Calculated properties

Q: What does r²SCAN give for the (010) surface of NiSb2 in Pnnm (12.7 Å film) (remark: doubtful: it includes the strain energy of another functional's geometry)?
A: The surface energy is 0.85 J m⁻².

Task: estimate the GGA-PBEsol result for Zr incorporated on the Hf sublattice (Zr(Hf)) (site 1 of 2) in orthorhombic Hf3Si3P8 in No. 44 (site fraction 1/6).
Answer: mean density of states in a window of roughly ±0.4 eV centred on E_F 0.342 states/eV per atom

Task: estimate the LDA result for an atomically thin sheet of 1T-Sc2CCl2 (3L).
Answer: cleavage energy 0.17 J m⁻²

Q: What does GGA-PBE give for an orthorhombic Ge2N2O(010) slab in No. 36 (11.7 Å thick film)?
A: The E_vac − E_VBM is 6.63 eV.

Task: estimate the MACE-MPA-0 (machine-learned potential) result for a neutral Li-on-Na antisite in NaLiTa2O6 in R3 (40-atom cell, from the pure elements).
Answer: ΔE_f -0.25 eV

Task: estimate the GGA-PBE result for monoclinic AlGaIn2O6 in No. 8.
Answer: CBM effective mass 0.20 m₀

Q: What does GGA-PBE give for Fe substituting for V in V2AlO4 in I41/amd (1 in 8)?
A: The unit-cell edge length a is 5.849 Å, the c lattice constant is 8.310 Å, the mean distance between the dopant and its 6 nearest neighbours is 2.123 Å and the change in cell volume per atom is 0.132 %.

Q: What does GGA-PBEsol give for the (010) surface of ScAlN2 in Pmmn (6.5 Å film)?
A: The surface energy is 1.19 J m⁻².

Q: What does GGA-PBEsol give for a trigonal AlInN2(11-20) slab in No. 156 (5.0 Å thick film)?
A: The E_vac − E_VBM is 5.19 eV.

Task: estimate the GGA-PBE result for a trigonal Mg2CaSb2(10-11) slab in No. 164 (10.6 Å thick film).
Answer: theoretical energy band gap 1.11 eV

Q: What does WC give for a (10-10)-oriented surface of cadmoselite (cadmium selenide) (7.6 Å thick film) (remark: doubtful: it includes the strain energy of another functional's geometry)?
A: The surface energy is 0.36 J m⁻².

Q: What does PBEsol+D3(BJ) give for a tetragonal ZnBeSe2(110) slab in No. 122 (5.8 Å thick film)?
A: The E_vac − E_VBM is 5.99 eV.